| compound | space group | case | theory | volume [Å³/atom] |
|---|---|---|---|---|
| In₃N₂P | Cm | - | MACE-MPA-0 (machine-learned potential) | 19.0 |
| Ge₃C | P-4m2 | - | GFN1-xTB (tight binding) | 18.3 |
| Ti₂S₃O | Amm2 | +0.8% uniaxial strain parallel to [010] | DFT-LDA | 15.8 |
| ordered Hf₀.₇₅Zr₀.₂₅S₂ | C2/m | - | DFT-LDA | 20.9 |